Simulation summary

[DFT (LDA)] pyrite-type iridium(IV) oxide: N(E) within ~0.4 eV of EF = 0.617 states/eV per atom
[HSEsol] KHBr2 (space group No. 194), (11-20)-oriented surface, 12.8 Å thin film: E_vac − E_VBM = 7.13 eV
[BEEF-vdW] RuAg2Br6 (space group No. 148), isolated sheet, 1 ML: electron work function = 6.45 eV
[DFT-r2SCAN] MoTaSe4, neutral Se vacancy (V_Se) (next to 1 Mo and 2 Ta) in a sheet, relative to the pure elements, supercell of 36 atoms: formation enthalpy = 2.60 eV
[DFT-PBEsol] La4YGa5 (space group P4/mmm), (110) surface, 7.8 Å film: surface energy = 1.06 J/m^2
[mBEEF] TaNb4TiC6 (space group No. 1), neutral Nb vacancy (V_Nb) (site 4 of 4), relative to the pure elements, supercell of 36 atoms (remark: doubtful: it includes the strain energy of another functional's geometry): formation enthalpy = 4.72 eV
[DFT-r2SCAN] Co2BaF6 (space group No. 162): largest single-site spin moment (m_max) = 2.700 Bohr magnetons
[HSE06+D3] SnZrSe4 (space group No. 11): cell length a = 9.119 Å, b-axis length = 3.787 Å, c = 9.233 Å, density = 5.481 g cm⁻³, mean nearest-neighbor separation = 2.665 Å, β (conventional cell) = 92.18 deg
[DFT-r2SCAN] Al3GaN2P2 (space group No. 8): shortest nearest-neighbor distance = 1.889 Å
[DFT-PBEsol] Pt2BiSbSe2 (space group Pm): volume per atom = 22.7 A^3/atom
[r2SCAN-L] Y4SiAs2Se (space group No. 119): N(E) within ~0.4 eV of EF = 0.182 states/eV per atom
[DFT-HSE06] CdCaPH (space group No. 186), (11-20)-oriented surface, 4.2 Å thin film: slab thickness between the outermost nuclei = 2.509 Å, shortest nearest-neighbor distance = 1.842 Å
[DFT (LDA)] Ru2CoPtAl4 (space group Cmmm), neutral Ru-on-Pt antisite, 32-atom cell: N(E) within ~0.4 eV of EF = 0.537 states/eV per atom, total spin magnetic moment of the cell = 0.000 Bohr magnetons, largest single-site spin moment (m_max) = 0.001 Bohr magnetons
[HISS] SnPb2S3 (space group No. 59), (010)-oriented surface, 18.6 Å thin film: calculated minimum vertical band gap = 1.910 eV
[DFT (LDA)] Y4MgTe5 (space group No. 87): N(E) within ~0.2 eV of EF = 0.593 states/eV per atom
[MACE-MPA-0+D3(BJ) (machine-learned potential)] La2HfZrO7 (space group Imma), neutral Hf vacancy, 44-atom cell, from the pure elements: formation enthalpy = 16.24 eV
[HISS] Co5NbSc4 (space group No. 123), (110)-oriented surface, 8.7 Å thin film: net magnetization = 0.30 μ_B/atom
[HSEsol] MgAg2SiS4 (space group I-42m), (100) surface, 5.5 Å film: calculated minimum vertical band gap = 3.407 eV
[DFT-r2SCAN] Y3Si2 (space group No. 127), Gd dopant on an Y site (Gd_Y) (4-fold site), on 1 of 18 sublattice sites (remark: doubtful: it includes the strain energy of another functional's geometry): ΔE_sub = 0.09 eV
[DFT-r2SCAN] AlTlFr2F6 (space group No. 225), (110)-oriented surface, 6.4 Å thin film: surface energy = 0.26 J/m^2
[DFT-r2SCAN] IrCo6Ni5 (space group Immm), (001) surface, 15.7 Å film: surface energy = 2.49 J/m^2
[MS-B86bl] MgTaN2 (space group I41/amd), (101) surface, 3.8 Å film: N(E) within ~0.2 eV of EF = 0.511 states/eV per atom
[DFT-PBEsol] Li2SrGeS4 (space group I-42m), (100) surface, 16.3 Å film: E_vac − E_VBM = 6.41 eV
[DFT-HSE06] PtHfGe (space group No. 189), (10-10)-oriented surface, 5.8 Å thin film (remark: doubtful: it includes the strain energy of another functional's geometry): surface energy = 2.29 J/m^2
[rVV10] Zr3HfS8 (space group No. 10): volume per atom = 23.0 A^3/atom
[MVS] SnLa2MgO6 (space group No. 148), (11-20)-oriented surface, 11.4 Å thin film: calculated bandgap energy = 3.68 eV
[PET-OMat-S (machine-learned potential)] Pt8Mo (space group No. 139): bulk modulus K = 247 GPa
[DFT-HSE06] V2Nb2CN3 (space group No. 156), (11-20)-oriented surface, 4.3 Å thin film (remark: doubtful: the cells may be in different spin or electronic states, so their differences needn't come from the stated change): electron work function = 3.95 eV
[TASK] Sc4C3 (space group I-43d), Ge substituting for C, 1 in 12: calculated largest Eg near the Fermi energy = 0.660 eV, calculated electronic gap between occupied and empty levels = 0.660 eV
[DFT (LDA)] NiMgSi (space group No. 62), (010)-oriented surface, 9.9 Å thin film: electron work function = 4.56 eV
[SCAN] Ni2B (dinickel boride) (space group No. 225), neutral Ni antisite on the B site (Ni_B), supercell size: 24 atoms: N(E) within ~0.4 eV of EF = 0.542 states/eV per atom
[MS-B86bl] Cu2NiMn (space group No. 119): net magnetization = 1.08 μ_B/atom